PBEsol (partly with r²SCAN force constants) + T-matrix and Boltzmann transport run on cubic MgO (Fm-3m), C_O, charge -2, no free-carrier scattering, 1e20 defects/cm³ (remark: the same calculation in r2SCAN missed its lab check on dopants that give free carriers; the defect's scattering is probably a little low) finished: mode-averaged phonon-defect scattering rate at ν = 2 THz = 0.15 ns⁻¹, mode-averaged phonon-defect scattering rate at ν = 3 THz = 0.77 ns⁻¹, mode-averaged phonon-defect scattering rate at ν = 4 THz = 3.8 ns⁻¹, mode-averaged phonon-defect scattering rate at ν = 6 THz = 64 ns⁻¹, mode-averaged phonon-defect scattering rate at ν = 8 THz = 160 ns⁻¹, mode-averaged phonon-defect scattering rate at ν = 12 THz = 180 ns⁻¹
r²SCAN on r²SCAN+rVV10 geometries run on clean RuAl(110), C atom (bonded to H, O and 2 C) of intact adsorbed AlMe2(OiPr), coverage 1.00 per nm² (remark: at best metastable, as a reacted form is lower) finished: initial-state Bader charge of C (no core hole) = 0.52 e, atoms-in-molecules (AIM) charge on C with the core vacancy present and its charge counted = -0.56 e, Bader electron gain ΔN of the adsorbate in response to core ionization (overestimates the transferred charge) = 0.50
ωB97X-D3(BJ) run on gaseous AlMe(OH2)⁻, doublet, in loosely held pieces, anion of: aqua(methyl)aluminium (remark: more diffuse functions might bind the anion more; the ion is at best metastable) finished: distance between Al and C = 2.043 Å, distance between Al and O = 3.527 Å
HSE06 run on SiO2 on Si0.75Ge0.25(001) pseudomorphic to Si, Si atom (bonded to 3 O at 1.64 Å and 1 Ge at 2.46 Å; 1.4 Å into the amorphous SiO2 from the interface) in a stack (remark: one small model of the interface; the alloy is an ordered stand-in) finished: ground-state Si partial charge from intrinsic atomic orbitals = 1.51 e
PBEsol run on polar orthorhombic (Pca21) Hf0.5Zr0.5O2 with Ca on 6.25% of the cation sites and compensating vacancies on 3.12% of the O sites, (111) film at -2% biaxial strain, one quasi-random Hf15Zr15Ca2O62 cell, single domain, axis 1 the long one and 3 along the polarization as counted from fluorite (remark: not checked against measurements) finished: effective thin-film piezoelectric coefficient d33,f (substrate-clamped, along the surface normal) = -4.98 pm/V
r²SCAN ΔSCF run on a-In-Zn-O (cation ratio In:Zn = 1:5), Zn atom (neighbours O at 2.03, 2.06, 2.14 and 2.16 Å; H at 1.64 Å; nearest metal Zn at 2.62 Å; 1.64 Å from the defect) at interstitial H (charge -1; as H on metal; nearest metals Zn at 1.6 Å, Zn at 1.7 Å, Zn at 2.7 Å, Zn at 2.7 Å and Zn at 2.8 Å) (remark: not checked against measurements; a learned potential made the glass; usually not the lowest form at this charge; without the cell's charged background, about 0.2 eV higher per unit of positive charge) finished: core-electron binding energy shift ΔCEBE of Zn 2p from the Zn mean in the defect-free film = 0.19 eV
ωB97X-D3(BJ) run on gaseous SiH3(NsBu2), name: (di-sec-butylamino)silane (DSBAS) finished: Si partial atomic charge (Hirshfeld) = 0.32 e, Hirshfeld charge of each terminal hydrogen attached directly to the central silicon = -0.08 e, Hirshfeld charge on the di-sec-butylamido ligand = -0.05 e
ωB97M-V//PBE0-D3(BJ) run on gas-phase reaction SiCl3(OtBu) → SiCl2(OtBu) + Cl finished: bond strength as the dissociation enthalpy at T = 298 K = 476.3 kJ mol⁻¹, reaction Gibbs free energy at 298 K and 1 bar = 433 kJ mol⁻¹, reaction Gibbs free energy at 500 K and 1 bar = 403 kJ mol⁻¹, reaction Gibbs free energy at 700 K and 1 bar = 374 kJ mol⁻¹
PBEsol on r²SCAN geometries run on cubic Mo (Im-3m), P substituting for Mo at the (112) coherent twin boundary (remark: not checked against measurements) finished: ΔE_seg (site adjacent to the fault plane, nearest position, negative = segregation favored) = -0.117 eV, ΔE_seg (most favorable site near the fault, negative = segregation favored) = -0.394 eV
r²SCAN+rVV10 run on SiMe2(NMe2)2 adsorbed on a free monolayer of MoS2, with one top S in 16 missing, coverage 0.72 per nm², intact finished: shortest non-bonded adsorbate H to surface S distance = 2.81 Å, maximum change in Si–N bond length upon adsorption = 0.032 Å, maximum change in C–N bond length upon adsorption = 0.010 Å
harmonic transition-state theory on RPBE//rev-vdW-DF2 run on the reaction Ru(CH2CHCHCH2)(PhEt)* + O* → Ru(cyclo[C(CHCH3)CHCHCHCHCH])(CH2CHCHCH2)* + OH* on Ru(10-11), PhEt: ethylbenzene (remark: a bond is so stretched that an adsorbate may be little more than its pieces; the barrier may be far too high, as the path may not begin at the reactant's lowest pose) finished: log10(k_rev/s⁻¹) at 300 °C, per site at unit coverages = 1.0
r²SCAN + Boltzmann transport with a constant mean free path run on C15 CaPd2 (Fd-3m), r2SCAN structure (remark: this method missed its lab check; the bands' parts of the mean Hall coefficient nearly cancel, so unequal scattering could change even its sign) finished: weak-field ordinary Hall coefficient at 295 K = -1.01 ×10⁻¹⁰ m³/C
r²SCAN-D4/SMD//B3LYP-D4 run on the aqueous cleavage of the Si-N bond of Si(NH2)2F-NH2 (a cluster model of silicon nitride) by HF with H3O⁺, 3 further explicit waters, etchant at 1 mol/L, its parts already together, associative path (remark: this method missed its lab check) finished: ΔG(separated reactants → reactant complex) at 25 °C = -20.7 kJ mol⁻¹, G_rel of the 1st TS (Si–F formation with 3-fold H transfer, 25 °C, separated reactants as reference) = -11.4 kJ mol⁻¹, ΔG(INT1, adduct) at 25 °C relative to separated reactants = -111.8 kJ mol⁻¹, relative Gibbs energy of the adduct INT2 (25 °C, separated reactants as zero) = -110.5 kJ mol⁻¹, G(TS2) − ΣG(isolated reactants) for the Si–O bond-forming step at 25 °C = -81.5 kJ mol⁻¹, Gibbs energy of the third reaction intermediate (adduct) minus the summed Gibbs energies of the individual reactants at 25 °C = -117.0 kJ mol⁻¹
HSE06-D3(BJ)//r²SCAN+rVV10 run on non-crystalline SiO2 with free OH at an areal density of 1.4 nm⁻², etch step (*O)3Si(OH) + HF(g) → (*O)2SiF(OH) + *OH (HF breaking the Si-O back bond), at the Si that starts bonded to O at 1.62, O at 1.64, O at 1.64 and O at 1.66 Å, whose 1.64 Å bond breaks, 1.45 nm² cell (remark: r2SCAN+rVV10 missed its lab check on barriers; one patch of a glass that a learned potential made; one site of one small amorphous model; the surface is metastable, as it has a lower form) finished: transition-state energy relative to the separated reactants = 0.65 eV, reverse barrier = 0.61 eV
r2SCAN run on chemically disordered fcc Ir0.833Ru0.167 finished: average Bader atomic charge of Ir = -0.07 e, average Bader atomic charge of Ru = 0.33 e
B2GP-PLYP-D3(BJ)//ωB97X-D3(BJ) run on loss of Br⁻ from RhBr(CO) on gas-phase electron attachment to leave neutral Rh(CO) (remark: not checked against measurements) finished: reaction threshold energy from thermochemistry at 0 K = -0.58 eV
ωB97M-V//ωB97X-D3(BJ) run on loss of F⁻ from CHF2CF2CH2F on gas-phase electron attachment to leave neutral CHF2CFCH2F, parent molecule: 1,1,2,2,3-pentafluoropropane (remark: not checked against measurements) finished: reaction threshold energy from thermochemistry at 0 K = 1.71 eV
HSE06 on r²SCAN geometries run on amorphous In-Ga oxide (In:Ga = 1:2), O atom (bonded to 1 In and 2 Ga; 2.59 Å from the defect) at an O vacancy holding two H (charge 0; as two H on metals; the missing O was bonded to 4 Ga; nearest metals Ga at 1.6 Å, Ga at 2.1 Å, Ga at 2.3 Å, Ga at 2.3 Å and Ga at 3.2 Å) (remark: such values missed their lab check; a learned potential made the glass) finished: ¹⁷O C_Q = 4.92 MHz
r²SCAN+rVV10 run on polar orthorhombic (Pca21) ZrO2 with Sr on 3.12% of the cation sites and compensating vacancies on 1.56% of the O sites, (001) film at +1% biaxial strain, one quasi-random Zr31SrO63 cell, uniform polarization reversal through the tetragonal structure (remark: this method missed its lab check; the tetragonal structure is distorted; real films switch at far lower fields) finished: ideal coercive field from the steepest point of the switching energy profile, forward = 9.3 MV/cm, ideal coercive field from the steepest point of the switching energy profile, backward = 4.7 MV/cm
HSE06 on r²SCAN geometries run on cubic AsGa (F-43m), in uniaxial strain normal to (100), lateral lattice held (remark: on a coarse k-mesh that may miss the band edges) finished: Eg at the highest stress reached with r2SCAN = 0.00 eV
RPBE//r²SCAN+rVV10 run on hydrogen-modified NiSi(010) (initially bare, 28.3 adsorbed H/nm², Pnma indexing with b as the smallest lattice constant), 1.13 nm² cell (remark: a rebuilt layer, which a real surface needn't reach; the starting surface has a lower form) finished: work function (WF) = 4.42 eV, work function shift with respect to the unmodified surface = -0.13 eV
B2GP-PLYP-D3(BJ)//ωB97X-D3(BJ) run on the gas-phase dissociative ionization e⁻ + Mo(NtBu)2H2 → Mo(NtBu)2H + H⁺ + 2 e⁻ (remark: not checked against measurements) finished: reaction threshold energy from thermochemistry at 0 K = 16.71 eV
r²SCAN-D4//ωB97X-D3(BJ) run on As–O bond in gas-phase AsO (remark: not checked against measurements) finished: BDE at 0 K = 4.96 eV
RPBE run on Si vacancy on Si-terminated W5Si3-type W5Si3(110), ideal cut (remark: not checked against measurements; uses lower magnetic states in which it wasn't relaxed; another, rearranged cut of this plane is lower) finished: E_form^eff (T = 300 °C, vs. bulk crystal at exact stoichiometry) = 0.22 eV